L12 Ag3Au by DFT (PBE) => DOS within ~0.4 eV of EF 0.273 states/eV per atom
4H-stannic sulfide [P63mc, no. 186], sheet, 2-layer stack by PBE+D3 => E_vac − E_CBM 5.3 eV [experimental value: SnS2 (P-3m1): electron affinity = 4.24 eV]
FeNi6(100) surface [C2/m, no. 12], d_slab = 8.2 Å by EAM (force field) => surface formation energy 1.9 J/m²
TiSn2Se6 [C2/m, no. 12], sheet, 2-layer stack by PBE+D3(BJ) => electron work function 5.6 eV
Ta2ReRu(110) surface [Fm-3m, no. 225], d_slab = 4.5 Å by DFT (PBEsol) => calculated band gap 0.0 eV
Ge2CO2 [I-4m2, no. 119] by PBE+D3 => calculated band gap 1.4 eV
In2PSb [R-3m] by DFT (PBE) (remark: without LO-TO splitting) => highest Γ-point phonon frequency 165 cm^-1
MoGeSi(100) surface [I4mm, no. 107], d_slab = 9.8 Å by DFT (PBEsol) => DOS within ~0.2 eV of EF 0.567 states/eV per atom